r²SCAN+rVV10 predicts that C8H16N2O3 in P-1 has a K/G of 2.73, a longitudinal sound velocity of 4.22 km s⁻¹, a transverse wave speed c_T of 2.09 km s⁻¹, an average sound speed v_avg of 2.35 km s⁻¹, a Θ_D of 351 K and an amorphous limit of the lattice thermal conductivity of 1.2 W m-1 K-1.

r²SCAN predicts that Sc4RuZn3 in P4/mmm has an average Bader volume per Sc atom of 11.7 Å3, an average Bader volume per Ru atom of 25.2 Å3 and an average Bader volume per Zn atom of 24.0 Å3.

r²SCAN predicts that ScPd6Zn in P4/mmm has an Im ε_inter at ħω = 0.5 eV of 45, an Im ε_inter at ħω = 0.75 eV of 40, an Im ε_inter at ħω = 1 eV of 33, an Im ε_inter at ħω = 1.25 eV of 24, an Im ε_inter at ħω = 1.5 eV of 19 and an Im ε_inter at ħω = 2 eV of 24.

r²SCAN+SOC predicts that Pa(PO4)F2 in Pmmn has a spin splitting of the valence band of 0.00 meV, a VB spin-splitting coefficient α of 0.00 eV Å, a conduction-band spin splitting of 0.00 meV and a spin-splitting coefficient α for conduction electrons of 0.00 eV Å.

r²SCAN gives HgMoO4 in C2/c a modulus of elasticity in shear of 33.8 GPa, a Young modulus of 87.6 GPa, a Poisson ratio of 0.30, a volumetric mass density of 7.24 g/cc, a bulk modulus of 55.9 GPa and a Ranganathan–Ostoja-Starzewski anisotropy index of 1.9.

r²SCAN gives Bi4V2O11 in Cm a NN V–O separation of 1.64 angstrom and a NN Bi–O separation of 2.19 angstrom.

r²SCAN gives MgAg3Al3 in R-3 a ρ × λ (worst axis) of 17.7 ×10⁻¹⁶ Ω m².

r²SCAN+U predicts that LiTi2O4 in P2/m has an Im ε_inter at ħω = 3 eV of 0.15 and an Im ε_inter at ħω = 5 eV of 3.5.

r²SCAN shifted to the HSE06 gap predicts that Zr2ON2 in C2 has a principal index of refraction at λ = 589 nm with vibration direction 35° from c of 2.67, a b-axis refractive index at 589 nm of 2.81 and a principal refractive index at 589 nm (16° from a) of 2.84.

r²SCAN+rVV10 gives BaYNiTe3 in C2/m a theoretical band gap in the presence of spin-orbit coupling of 0.00 eV.

r²SCAN gives Fe3Pt7 in C2/m (remark: metallic, and in good metals electrons carry most of the heat) a K/G of 3.17, a longitudinal sound velocity of 4.36 km s⁻¹, a transverse wave speed c_T of 2.06 km s⁻¹, an average sound speed v_avg of 2.31 km s⁻¹, a Θ_D of 282 K and an amorphous limit of the lattice thermal conductivity of 0.79 W m-1 K-1.

r²SCAN gives Sc3Pd5Zn in P63/mcm a mean imaginary part of the interband dielectric function from 800 to 2500 nm of 33.

r²SCAN shifted to the HSE06 gap predicts that HgAu2F8 in P4/mcc has a static refractive index n(0) of 1.71, an electronic dielectric constant of 2.94, a n at 589 nm of 1.75, a birefringence in the long-wavelength limit of 0.103, a Δn at 589 nm of 0.113 and an Abbe's number of 31.

r²SCAN+rVV10 gives Tl2TeS8 in P-1 an electron DOS effective mass of 2.2 mₑ, a N_c at 300 K of 7.9e+19 per cm³, a ΔE to next CB of 0.17 eV, a valence-band hole effective mass of 0.71 mₑ, a density-of-states mass m_d* for holes of 1.3 mₑ and a valence band effective density of states N_v at 300 K of 3.8e+19 per cm³.

r²SCAN shifted to the HSE06 gap gives zircon-type YbAsO4 an ordinary index n_o at 589 nm (E ⊥ c) of 1.71 and an index of refraction along c at a wavelength of 589 nm of 1.80.

r²SCAN gives Cs2RbCdF6 in Fm-3m an Im ε_inter at ħω = 3 eV of 0.00 and an Im ε_inter at ħω = 5 eV of 0.00.